Within r2SCAN, trigonal LiYCu2P2 (No. 164) is found to have a near-Fermi-level density of states (DOS, window half-width ≈ 0.4 eV) of 0.070 states/eV per atom.
orthorhombic BaPt2CuAgAu (No. 28) (SL with (m, n) = (2, 2)) was studied in HSE06, where its near-Fermi-level density of states (DOS, window half-width ≈ 0.4 eV) equals 0.229 states/eV per atom.